DFT results

Ca2PN3 (Cmce) by diffusion Monte Carlo on cohesion (with LDA's fixed nodes, against r2SCAN) => correction by diffusion Monte Carlo to the cohesive energy -0.14 eV per atom
B1 ThAs by r2SCAN+rVV10 => energy of formation -1.61 eV per atom